{"compound": "La4Pd3PtSi4", "space_group": "C2, #5", "method": "BEEF-vdW", "remark": "doubtful: it includes the strain energy of another functional's geometry", "energy of mixing from LaPdSi and LaPtSi in the I41md structure [meV/atom]": -1.619}